Formula & Symmetry & Case & Functional & Result \\
\hline
AlN (aluminium nitride) & P6₃mc & B4 structure, uniaxial strain ε_zz with z ⊥ (11-20), ε_xx = ε_yy = 0 & r²SCAN & ΔV/V_0 at 18% tensile strain 18.0 %; ΔV/V_0 at 21% tensile strain 21.0 % \\
TiSi2 & Fddd & C54 structure, axes b < a < c, in uniaxial strain normal to (001), lateral lattice held & r²SCAN & ΔV/V_0 at 1.2% tensile strain 1.2 %; ΔV/V_0 at 3% tensile strain 3.0 %; ΔV/V_0 at 6% tensile strain 6.0 %; ΔV/V_0 at 9% tensile strain 9.0 % \\
GaAs (gallium monoarsenide) & F-43m & ordered substitutional alloy with B occupying 1/8 of the Ga sites, neutral Ga₇BAs₈ supercell, space group F-43m, (111)[11-2] shear, all other stress components relaxed & r²SCAN & volumetric strain at a shear strain of 1.4% 0.0 %; volumetric strain at a shear strain of 3.5% 0.0 %; volumetric strain at a shear strain of 7% -0.1 %; volumetric strain at a shear strain of 10.5% -0.2 %; volumetric strain at a shear strain of 14% -0.3 %; volumetric strain at a shear strain of 17.5% -0.5 % \\
Rh (elemental rhodium) & Fm-3m & tensile loading in the [210] direction, uniaxial stress state & r²SCAN & ΔV/V_0 at 11.2% tensile strain 4.4 %; ΔV/V_0 at 12.5% tensile strain 4.6 % \\